CaMnP2O7 (P-1), (100) surface, ending in O over O, from the bulk band edges | hybrid DFT (HSE06) | electron affinity χ: 2.25 eV
SrSiO3 (Pm-3m), (211) surface, ending in half a plane of O over SrSiO, from the bulk band edges | hybrid DFT (HSE06) | electron affinity χ: 2.36 eV
Al2GeS (I-42d), (101) surface, ending in half a plane of Al over S, Al and Ge, from the bulk band edges | hybrid DFT (HSE06) | electron affinity χ: 3.46 eV
tetragonal ZnYAsO (P4/nmm, no. 129), (101) surface, Y-terminated, with ZnO beneath, from the bulk band edges | DFT (r2SCAN) | electron affinity χ: 1.54 eV
orthorhombic rubidium calcium bromide (Pnma, no. 62), (001) surface, terminated by 2 Br, with Br beneath, from the bulk band edges | r2SCAN+rVV10 | electron affinity χ: 2.02 eV
In2TeSe4 (I4/m), (110) surface, ending in half a plane of Te over Se, from the bulk band edges | r2SCAN+rVV10 | electron affinity χ: 4.06 eV
tetragonal lanthanum silver oxysulfide (P4/nmm, no. 129), (101) surface, La-terminated, with AgO beneath, from the bulk band edges | hybrid DFT (HSE06) | electron affinity χ: 1.60 eV
monoclinic InZnAgSe3 (Cm, no. 8), (010) surface, InZnAgSe3-terminated, with InZnAgSe3 beneath, from the bulk band edges | r2SCAN+rVV10 | electron affinity χ: 4.91 eV
tetragonal SCBO (I-42m, no. 121), (101) surface, O-terminated, with Cu beneath, from the bulk band edges | hybrid DFT (HSE06) | electron affinity χ: 2.47 eV
trigonal Bi2Ba3TeO9 (P-3c1, no. 165), (0001) surface, terminated by half a layer of Te, with 3 O beneath, from the bulk band edges | hybrid DFT (HSE06) | electron affinity χ: 1.44 eV
wurtzite gallium antimonide (P63mc, no. 186), (21-30) surface, GaSb-terminated, with GaSb beneath, from the bulk band edges | hybrid DFT (HSE06) | electron affinity χ: 3.88 eV [experiment: GaSb (F-43m): electron affinity 4.06 eV (approximate value)]
triclinic strontium diselenite (P-1, no. 2), (010) surface, O-terminated, with O and O beneath, from the bulk band edges | hybrid DFT (HSE06) | electron affinity χ: 3.31 eV
KCr5S8 (C2/m), (20-1) surface, ending in half a plane of K over CrS, from the bulk band edges | DFT (r2SCAN) | electron affinity χ: 3.35 eV
triclinic Sn5O10P2 (P-1, no. 2), (110) surface, O-terminated, with Sn beneath, from the bulk band edges | hybrid DFT (HSE06) | electron affinity χ: 2.42 eV
monoclinic potassium neodymium tungstate (C2/m, no. 12), (110) surface, O-terminated, with O and KNdO2 beneath, from the bulk band edges | hybrid DFT (HSE06) (remark: 4f levels left out) | electron affinity χ: 2.08 eV
monoclinic cesium tetrachloroaurate (C2/c, no. 15), (10-1) surface, Cl-terminated, with Cl and CsAu beneath, from the bulk band edges | r2SCAN+rVV10 | electron affinity χ: 5.36 eV